Q: What does RPBE//rev-vdW-DF2 give for the bond-breaking step CHCHCCH* → CHCCH* + CH* on the Mo/Si-terminated (110) slab of tetragonal MoSi2?
A: The transition-state energy relative to the adsorbed reactant is 1.55 eV.

Task: estimate the rev-vdW-DF2 result for the reaction Hf(NH3)(Cp)* → Hf(NH3)* + (Cp)* on Hf/N-terminated HfN(100) (remark: this method missed its lab check; only an estimate, as no saddle converged).
Answer: transition-state energy relative to the adsorbed reactant 1.87 eV

Task: estimate the rev-vdW-DF2 result for CH2CHCH(ads) → CHCHCH(ads) + H(ads) on NiSi(010) (Ni/Si termination, b < a < c) (remark: this method missed its lab check).
Answer: transition-state energy relative to the adsorbed reactant 1.03 eV

Task: estimate the RPBE//rev-vdW-DF2 result for *SiCl3CH3 → *SiCl2CH3 + *Cl on Mo5Si3(110) (Si-terminated) (remark: the reactant is unbound in this method, so this means little).
Answer: transition-state energy relative to the adsorbed reactant 0.93 eV

Q: What does optB88-vdW//rev-vdW-DF2 give for the reaction Al(N(CH3)2)(hfac)* → Al(hfac)* + N(CH3)2* on Al/Cu-terminated η2-CuAl(001) (axes b < c < a) (hfac: hexafluoroacetylacetonate) (remark: the same calculation in rev-vdW-DF2 missed its lab check; the saddle has no imaginary mode on a rigid slab)?
A: The transition-state energy relative to the adsorbed reactant is 1.08 eV.

Q: What does r2SCAN+rVV10//rev-vdW-DF2 give for the reaction Ru(cymene)(chd)* → Ru(cymene)* + chd* on Ru(10-15) (chd: 1,3-cyclohexadiene, cymene: p-cymene) (remark: the same calculation in rev-vdW-DF2 missed its lab check; an adsorbate's ring lies on the surface, and has nearly left its metal)?
A: The transition-state energy relative to the adsorbed reactant is 0.54 eV.

Task: estimate the RPBE//rev-vdW-DF2 result for the surface reaction AlF2_ads → AlF_ads + F_ads on single-crystal Rh(100).
Answer: transition-state energy relative to the adsorbed reactant 0.88 eV

Task: estimate the RPBE//rev-vdW-DF2 result for the reaction AlCpI2* → AlCpI* + I* on Al-terminated NiAl(100) (remark: an adsorbate's ring lies on the surface, and has nearly left its metal).
Answer: transition-state energy relative to the adsorbed reactant 0.09 eV

Q: What does r2SCAN+rVV10//rev-vdW-DF2 give for SiCl3OC(CH3)(CHC(CH3)(O))(ads) → acac(ads) + SiCl3(ads) on ScSi(010) with Sc/Si termination (axes c < a < b) (acac: acetylacetonate) (remark: the same calculation in rev-vdW-DF2 missed its lab check; a lower, chelated state may have been missed; the path may rise further; it probably has a faster way to split; only an estimate, as no saddle converged)?
A: The transition-state energy relative to the adsorbed reactant is 0.08 eV.

Q: What does optB88-vdW//rev-vdW-DF2 give for MoOCl4(ads) → MoCl4(ads) + O(ads) on Si-terminated Mo3Si(110), N(CH3)2-precovered at 3.0 nm⁻² (slab cell with a surface area of 1.35 nm²) (remark: the same calculation in rev-vdW-DF2 missed its lab check on clean surfaces' barriers; the barrier may be too high, as the path starts above the reactants' lowest state; the saddle has no imaginary mode on a rigid slab; the layer rearranges into a higher form than its reference, and a lower one may exist)?
A: The transition-state energy relative to the adsorbed reactant is 0.51 eV, the E_TS relative to the gas-phase reactant is -2.78 eV and the transition-state destabilization relative to the clean surface, both energies referenced to the gas (positive = less stable) is 0.26 eV.

Task: estimate the rev-vdW-DF2 result for the Si2Cl6* → SiCl2SiCl3* + Cl* step on Si-terminated CoSi2(111) at a 1,4-diisopropyl-1,4-diazabutadiene (iPr-dad) precoverage of 0.7 nm⁻² (1.49 nm² cell, iPr-dad: 1,4-diisopropyl-1,4-diazabutadiene) (remark: this method missed its lab check on clean surfaces' barriers).
Answer: transition-state energy relative to the adsorbed reactant 0.88 eV and E_TS relative to the gas-phase reactant 0.19 eV

Q: What does RPBE//rev-vdW-DF2 give for SiHCl3(ads) → SiCl3(ads) + H(ads) on Si-terminated TaSi2(10-12), CH3O-precovered at 7.9 nm⁻² (slab cell with a surface area of 1.53 nm²) (remark: the surface itself rearranges; the layer rearranges into a lower form than its reference; an adsorbed state may be short-lived; the layer has a lower arrangement that the search missed; counts from the reactant's rearranged layer; the search may have missed a lower arrangement of the layer; may include a further rebuilding of the surface; the barrier may be too low, as DFT didn't follow the whole path; the reactant is unbound in this method, so this means little)?
A: The transition-state energy relative to the adsorbed reactant is 1.03 eV.